Calculated properties

| Crystal | Space group | System | Method | Remark | Result | observed |
|---|---|---|---|---|---|---|
| NbTiAgO₅ | P2₁/c, no. 14 | - | r2SCAN meta-GGA | - | cell volume per atom 13.7 Å³ per atom | - |
| Pb₂Mg₃Na₂ | P2₁/m, no. 11 | - | r2SCAN meta-GGA | - | theoretical band-gap energy 0.00 eV | - |
| Fe2CoNi | P4/mmm | (001) surface | r2SCAN meta-GGA | - | surface energy γ 2.44 J m-2 | - |
| SnCoNiCuS₄ | P1, no. 1 | - | r²SCAN+rVV10 | - | magnetic moment per atom 0.00 μ_B/atom | - |
| WO | P3̄m1, no. 164 | - | r2SCAN meta-GGA | - | magnetic moment per atom 0.00 μ_B/atom | - |
| CuCsPo₃Se | P2₁2₁2₁, no. 19 | - | r²SCAN+rVV10 | - | formation energy -0.36 eV atom⁻¹ | - |
| SnNi₂O₄ | Fd3̄m, no. 227 | - | r²SCAN+U | - | density 6.38 g/cc; energy relative to competing phases 65 meV per atom | - |
| Li₄O₃ | R3m, no. 160 | - | r2SCAN meta-GGA | the magnetic order is undecided | largest atomic magnetic moment 0.33 Bohr magnetons; spontaneous magnetization 0.04 T; Fermi-level spin polarization magnitude 98 %; energy gain of the FM state over the most stable alternative spin configuration 0.0 meV per magnetic atom | - |
| IrFeTiSi | F4̄3m, no. 216 | - | r2SCAN meta-GGA | - | formation energy -0.70 eV atom⁻¹ | - |
| CrB-type NbB | - | - | r2SCAN meta-GGA | - | density 7.54 g/cc; energy relative to competing phases -49 meV per atom; cohesive energy per atom 7.16 eV atom⁻¹; electronic DOS g(E_F) 0.23 per eV per atom | density = 7.6 g/cm³ (Bf, orthorhombic) |
| Ni₂MgO₄ | I4₁/amd, no. 141 | - | r²SCAN+U | - | largest atomic magnetic moment 0.98 Bohr magnetons; spontaneous magnetization 0.33 T; energy gain of the FM state over the most stable alternative spin configuration 4 meV per magnetic atom | - |
| GaBeCuSe₃ | Cm, no. 8 | - | r2SCAN meta-GGA | - | elastic shear modulus 38 GPa; Young's modulus 97 GPa | - |
| K2Cu4Co2S5 | I4/mmm | - | r2SCAN meta-GGA | - | cell volume per atom 17.8 Å³ per atom | - |
| Mn₄ZrSi₂ (201) | P4₂/mnm, no. 136 | - | r2SCAN meta-GGA | - | surface energy γ 1.96 J m-2 | - |
| Sc₂Sr₃O₆ | Cmce, no. 64 | - | HSE06 hybrid DFT | - | theoretical lowest direct bandgap 4.09 eV; density 4.52 g/cc; energy relative to competing phases 34 meV per atom | - |
| RuIn₂O₆ | P2/c, no. 13 | - | r2SCAN meta-GGA | - | density 6.89 g/cc; energy relative to competing phases 84 meV per atom; cohesive energy per atom 4.47 eV atom⁻¹ | - |
| WNa₄O₅ | P1̄, no. 2 | - | r2SCAN meta-GGA | - | magnetic moment per atom 0.00 μ_B/atom | - |
| Ga₂MnSrO₆ | C2/c, no. 15 | compare: mixture | BEEF-vdW | - | BEEF-vdW formation energy -2.088 eV atom⁻¹; BEEF-vdW ensemble standard deviation of the formation energy 0.222 eV atom⁻¹; ensemble uncertainty of the reaction energy for formation from the competing phases 20 meV per atom; fraction of ensemble samples in which its formation from the competing phases is energetically favourable 43 % | - |
| Ni2Sb2Te5 | P3 | - | r²SCAN+rVV10 | - | cell volume per atom 27.1 Å³ per atom | - |
| Fe8Ti3O18 | C2/m | - | r²SCAN+U | - | spin-spiral energy gain over the lowest collinear state 6.5 meV per magnetic atom; spin rotation per unit length along the spiral propagation direction 281 ° per nm; spin-spiral wavelength λ 13 Å; canting angle from collinear alignment of the spin spiral's closest spins that rotate relative to each other 85 degrees | - |
| Bi₂PbK₇B₁₅O₃₀ | R32, no. 155 | - | r²SCANh | - | formation energy -2.40 eV atom⁻¹ | - |
| SnAlCr₂Ti₄ | P4̄m2, no. 115 | double counting: fixed, bands: pbesol, kelvin: 600 | PBEsol+DMFT at 600 K with a fixed double counting, paramagnetic | - | DMFT-calculated electronic gap of the paramagnet 0.0 eV; m*/m_band (DMFT) 2.45; γ_DMFT per f.u. 69.5 mJ/(mol K²); DMFT persistent local moment 1.72 Bohr magnetons; DMFT instantaneous local magnetic moment 2.75 Bohr magnetons | - |
| BeMgSi (110) | F4̄3m, no. 216 | - | r2SCAN meta-GGA | - | surface energy γ 1.18 J m-2 | - |
| ZrZnBa₂S₅ | Cm, no. 8 | - | r2SCAN meta-GGA | - | magnetic moment per atom 0.00 μ_B/atom | - |